Calculated properties

## α-Al2O3 (R-3c), defect pair of aluminum-site germanium and the aluminum vacancy (Ge_{Al}–V_{Al}), charge +1, spin 3/2, about C3 symmetry, nucleus: Al with 6 O at 1.79 to 2.04 Å, 1.94 Å from the atom with the most spin, mean of 3 alike
r²SCAN on HSE06 geometries results
remark: a state with opposed spins is lower; the ground state is unsure; the sign means little, as η is near 1
quadrupole coupling eQVzz/h of ²⁷Al: 2.67 MHz